First-principles data

formula	symmetry	theory	formation energy [eV atom⁻¹]
orthorhombic InLa$_{2}$Si	Amm2, no. 38	r²SCAN	-0.70
ZrPd3Au4	Immm	r²SCAN	-0.45
orthorhombic Zn$_{2}$Rh$_{2}$La$_{3}$Si$_{4}$	Immm, no. 71	r²SCAN	-0.89
La3Rh3Ga	Cmcm	r²SCAN	-0.80
C6H6N10O10	P21/c	r2SCAN+rVV10	-0.15
BaAgTeBr	P4/nmm	r2SCAN+rVV10	-1.49
trigonal IrCoAgF$_{6}$	P$\bar{3}$1c, no. 163	r2SCAN+U	-1.72
RbSrMoF6	Imma	r2SCAN+U	-3.32
rhombohedral Ga$_{2}$Pd$_{7}$Sr$_{3}$	R$\bar{3}$m, no. 166	r²SCAN	-0.74
orthorhombic InY$_{2}$La	Immm, no. 71	r²SCAN	-0.30
tetragonal Zn$_{5}$Cu$_{4}$Fe	P4/mmm, no. 123	r²SCAN	-0.08
trigonal TiZr$_{3}$Sb$_{2}$P$_{2}$	P3m1, no. 156	r²SCAN	-1.21
tetragonal InPd$_{4}$Ca$_{2}$As$_{3}$	P$\bar{4}$m2, no. 115	r²SCAN	-0.77
rhombohedral FrBiS$_{2}$O$_{8}$	R$\bar{3}$, no. 148	r²SCAN	-1.65
orthorhombic Cu$_{2}$Si	Immm, no. 71	r²SCAN	0.03
rhombohedral RaCs$_{6}$I$_{8}$	R$\bar{3}$, no. 148	r2SCAN+rVV10	-1.80